Calculated properties

GGA-PBE predicts that YZrSe2 [R-3m] (at 6 GPa) has a DOS near E_F (about ±0.2 eV) of 0.508 states/eV per atom and an average band velocity magnitude at E_F of 6.914 10⁵ m/s.